We ran r²SCAN-D4//ωB97X-D3(BJ) on the gas-phase reaction CoCp(CO) + C6H5OH → CoH(OC6H5)Cp(CO) (second reactant: a molecular model of a phenolic hydroxyl; surface modeled: an oxidised carbon mask, or a resist) (remark: not checked against measurements) and found that its enthalpy of the singlet transition state relative to the separated reactants at 298 K is 33.4 kJ/mol. When the gas-phase reaction cyclo[C(CH3)(SiH3)CHCHCHCH] → cyclo[CH(CH3)CHCHCHCH] + SiH2 is calculated with PBE0-D3(BJ)//ωB97M-V (remark: the same calculation in ωB97M-V missed its lab check on main-group barriers), the ΔH‡ at 298 K for one step is 264.9 kJ/mol.